DyFeSi (space group No. 129) / HSEsol / density of electronic states g(E) within roughly 0.4 eV on either side of the Fermi level: 1.018 states/eV per atom / spin polarization near E<sub>F</sub>: -73.50 % / maximum site-projected spin moment: 4.803 μB
half-Heusler ErAuSn (space group No. 216), neutral vacancy on the Er sublattice (VEr), simulation box of 24 atoms / DFT-HSE06 / density of electronic states g(E) within roughly 0.4 eV on either side of the Fermi level: 0.346 states/eV per atom / spin polarization near E<sub>F</sub>: -6.82 % / cell spin magnetic moment: 21.56 μB / maximum site-projected spin moment: 3.041 μB
TaRhCu<sub>2</sub> (space group No. 119), neutral vacancy on the Cu sublattice (VCu) (site 2 of 2), simulation box of 36 atoms / DFT-r2SCAN / density of electronic states g(E) within roughly 0.4 eV on either side of the Fermi level: 0.525 states/eV per atom
ordered Hf<sub>0.5</sub>Zr<sub>0.5</sub>Ag (space group No. 99), Nb replacing Zr (NbZr), with 10% niobium / AM05 / density of electronic states g(E) within roughly 0.4 eV on either side of the Fermi level: 0.535 states/eV per atom
TaMoS<sub>2</sub>Se<sub>2</sub> (space group No. 156), Sb replacing Se (SbSe) (site 1 of 4), 1 in every 12 substituted / TASK / density of electronic states g(E) within roughly 0.4 eV on either side of the Fermi level: 0.474 states/eV per atom
TaNbVC<sub>2</sub> (space group No. 160), Si replacing C (Si<sub>C</sub>) (next to 3 Ta and 3 V), 1 in every 14 substituted / r2SCAN+SOC / density of electronic states g(E) within roughly 0.4 eV on either side of the Fermi level: 0.408 states/eV per atom
Ta<sub>2</sub>MoVS<sub>8</sub> (space group No. 25) / rVV10 / density of electronic states g(E) within roughly 0.4 eV on either side of the Fermi level: 0.454 states/eV per atom / spin polarization near E<sub>F</sub>: -11.34 % / maximum site-projected spin moment: 1.094 μB
C40 titanium disilicide, Cd replacing Si (CdSi), with 16.7% cadmium / HISS / density of electronic states g(E) within roughly 0.4 eV on either side of the Fermi level: 0.438 states/eV per atom
GdPt<sub>2</sub>Si<sub>2</sub> (space group No. 129), Co replacing Pt (CoPt) (5-fold site), with 12.5% cobalt / DFT-r2SCAN / density of electronic states g(E) within roughly 0.4 eV on either side of the Fermi level: 0.457 states/eV per atom / spin polarization near E<sub>F</sub>: -2.12 % / cell spin magnetic moment: 28.75 μB / maximum site-projected spin moment: 7.118 μB
Ti<sub>4</sub>NbC<sub>4</sub> (space group No. 87), Si replacing C (SiC), 1 in every 16 substituted / r2SCAN+D3(BJ) / density of electronic states g(E) within roughly 0.4 eV on either side of the Fermi level: 0.370 states/eV per atom
Zr2Ta2MoC5 (space group Imm2), B substituting for C (site 2 of 5), 1 in 15 / DFT-PBEsol (remark: doubtful: it relaxed to a cell whose proportions differ from the given one's by over 8%) / density of electronic states g(E) within roughly 0.4 eV on either side of the Fermi level: 0.339 states/eV per atom
Pt<sub>12</sub>AuSb<sub>3</sub> (space group No. 123) / r2SCAN+rVV10 / density of electronic states g(E) within roughly 0.4 eV on either side of the Fermi level: 0.500 states/eV per atom
Sr<sub>2</sub>MgCu<sub>3</sub>As<sub>4</sub> (space group No. 115), Al replacing As (AlAs) (site 2 of 3), 1 in every 16 substituted / HSE12 / density of electronic states g(E) within roughly 0.4 eV on either side of the Fermi level: 0.127 states/eV per atom
HfPt<sub>2</sub>NiSi<sub>4</sub> (space group No. 6), Au replacing Pt (AuPt) (9-fold site), 1 in every 8 substituted / DFT-PBEsol / density of electronic states g(E) within roughly 0.4 eV on either side of the Fermi level: 0.356 states/eV per atom
Ti<sub>6</sub>Ga<sub>2</sub>C (space group No. 123), neutral vacancy on the Ti sublattice (VTi) (12-fold site), simulation box of 36 atoms / r2SCAN+D3(BJ)-ATM / density of electronic states g(E) within roughly 0.4 eV on either side of the Fermi level: 0.895 states/eV per atom
Pt<sub>2</sub>B (space group No. 194), Te replacing B (TeB), 1 in every 8 substituted / optB86b-vdW / density of electronic states g(E) within roughly 0.4 eV on either side of the Fermi level: 0.470 states/eV per atom
PdAu<sub>3</sub>Cu<sub>3</sub>Sn<sub>5</sub> (space group No. 8), neutral Au antisite on the Sn site (AuSn) (site 2 of 5), simulation box of 36 atoms / r2SCAN+SOC / density of electronic states g(E) within roughly 0.4 eV on either side of the Fermi level: 0.389 states/eV per atom
TaNb<sub>2</sub>Mo<sub>3</sub> (space group No. 51) / r2SCAN-L / density of electronic states g(E) within roughly 0.4 eV on either side of the Fermi level: 0.762 states/eV per atom
Nb<sub>3</sub>CN<sub>2</sub> (space group No. 187), neutral vacancy on the Nb sublattice (VNb) (site 3 of 3), simulation box of 48 atoms / r2SCAN+SOC / density of electronic states g(E) within roughly 0.4 eV on either side of the Fermi level: 0.344 states/eV per atom
Ca<sub>2</sub>ZnGa<sub>4</sub>Al<sub>3</sub> (space group No. 115), neutral vacancy on the Ga sublattice (VGa) (site 3 of 3), simulation box of 30 atoms / DFT-PBEsol / density of electronic states g(E) within roughly 0.4 eV on either side of the Fermi level: 0.288 states/eV per atom
ScCo<sub>4</sub>Au (space group No. 216), neutral Sc antisite on the Au site (ScAu), simulation box of 24 atoms / DFT-PBEsol / density of electronic states g(E) within roughly 0.4 eV on either side of the Fermi level: 1.220 states/eV per atom / spin polarization near E<sub>F</sub>: -63.55 % / cell spin magnetic moment: 20.06 μB / maximum site-projected spin moment: 1.384 μB
Ba<sub>4</sub>O<sub>3</sub> (space group No. 166) / DFT-r2SCAN / density of electronic states g(E) within roughly 0.4 eV on either side of the Fermi level: 0.388 states/eV per atom
Ti<sub>3</sub>Mn<sub>8</sub>Ga (space group No. 156) / DFT-r2SCAN / density of electronic states g(E) within roughly 0.4 eV on either side of the Fermi level: 1.046 states/eV per atom
Ba<sub>3</sub>In<sub>2</sub>Sb<sub>4</sub> (space group No. 12) / DFT-PBEsol / density of electronic states g(E) within roughly 0.4 eV on either side of the Fermi level: 0.256 states/eV per atom
Sr<sub>3</sub>Mg<sub>2</sub> (space group No. 127), K replacing Sr (KSr) (14-fold site), 1 in every 24 substituted / MS1 / density of electronic states g(E) within roughly 0.4 eV on either side of the Fermi level: 1.014 states/eV per atom
La5Tl3 (space group C2/c), neutral La-on-Tl antisite (next to 8 La and 2 Tl), 32-atom cell / DFT-r2SCAN / density of electronic states g(E) within roughly 0.4 eV on either side of the Fermi level: 1.010 states/eV per atom
Ca<sub>2</sub>PtPd<sub>3</sub>Al<sub>4</sub> (space group No. 115), neutral Pd antisite on the Pt site (PdPt), simulation box of 40 atoms / DFT-PBEsol / density of electronic states g(E) within roughly 0.4 eV on either side of the Fermi level: 0.493 states/eV per atom
Ir<sub>3</sub>PtGe<sub>4</sub> (space group No. 6), neutral vacancy on the Ir sublattice (VIr) (site 1 of 3), simulation box of 32 atoms / DFT-PBEsol / density of electronic states g(E) within roughly 0.4 eV on either side of the Fermi level: 0.328 states/eV per atom
PdAl (space group P213) / DFT-HSE06 / density of electronic states g(E) within roughly 0.4 eV on either side of the Fermi level: 0.223 states/eV per atom
LaGa<sub>2</sub>SiGe (space group No. 156) / r2SCAN+D3(BJ)+SOC / density of electronic states g(E) within roughly 0.4 eV on either side of the Fermi level: 0.322 states/eV per atom
Ba<sub>2</sub>Pd<sub>4</sub>AuGe<sub>3</sub> (space group No. 115) / DFT (LDA) / density of electronic states g(E) within roughly 0.4 eV on either side of the Fermi level: 0.545 states/eV per atom
NbSe2 (space group P63/mmc) / rMGGAC / density of electronic states g(E) within roughly 0.4 eV on either side of the Fermi level: 0.597 states/eV per atom